{"formula": "CoMn2B2", "sg": "Cmmm", "case": "aluminum-on-cobalt substitution, 1 out of 6", "xc": "PBEsol+DMFT", "maximum dynamically screened moment of a d shell in the paramagnetic state [Bohr magnetons]": 1.838, "largest instantaneous d-electron local moment [Bohr magnetons]": 2.581}